Calculated properties

* MnCoPd2Ni8 (space group P-1), +0.8% biaxial strain in the (001) plane: hybrid DFT (HSE06) average DOS within approximately ±0.4 eV of the Fermi level 0.250 states/eV per atom, spin polarization ratio near the Fermi energy -17.87 %, largest atomic spin magnetic moment 4.029 μ_B